Simulation summary

According to transition-state theory with Eckart tunneling on ωB97M-V//ωB97X-D3(BJ), the gas-phase reaction CoCp(CO)2 + Si(OH)4 → Co(OSi(OH)3)(CO)2 + CpH (second reactant: a molecular model of a silanol, in a model with no Si-H; surface modeled: silica) (remark: not checked against measurements; needs a change of spin, so may be far slower) has a log10 of the reactive fraction of collisions (spin-triplet route, 100 °C, infinite-pressure limit) of -15.5, a log10 of the reactive fraction of collisions (spin-triplet route, 200 °C, infinite-pressure limit) of -13.2, a log10 of the reactive fraction of collisions (spin-triplet route, 300 °C, infinite-pressure limit) of -11.7 and a log10 of the reactive fraction of collisions (spin-triplet route, 400 °C, infinite-pressure limit) of -10.7.